DFT results

## interstitial P in amorphous TaB$_{2}$, starting positions at the largest voids, after relaxation, mean over sites
r2SCAN results
remark: a learned potential made the glass
atoms-in-molecules (AIM) charge on P at the saddle of the easiest diffusion jump: -0.95 e
atoms-in-molecules (AIM) volume of P at the saddle of the easiest diffusion jump: 15.0 Å3
magnetic moment on P at the transition state for the lowest-energy-barrier hop: 0 Bohr magnetons
nearest-neighbor distance of P at the saddle point of the lowest-barrier hop: 1.89 Å

## bare GaAs(110), P atom (bonded to 3 H, and to Ga of the surface) of intact adsorbed PH3, coverage 0.74 per nm²
r2SCAN on r2SCAN+rVV10 geometries results
ground-state partial charge on P from Bader analysis: 1.48 e
P Bader charge (core-hole state, incl. hole charge): 0.21 e
screening electrons gained by the adsorbate with the core hole (Bader count, which overstates charge transfer): 0.41

## interstitial P in amorphous Ru$_{37}$Ta$_{37}$N$_{26}$, starting positions at the largest voids, after relaxation, mean over sites
r2SCAN results
remark: a learned potential made the glass
atoms-in-molecules (AIM) charge on P at the saddle of the easiest diffusion jump: -0.67 e
atoms-in-molecules (AIM) volume of P at the saddle of the easiest diffusion jump: 16.4 Å3
magnetic moment on P at the transition state for the lowest-energy-barrier hop: 0 Bohr magnetons
nearest-neighbor distance of P at the saddle point of the lowest-barrier hop: 2.19 Å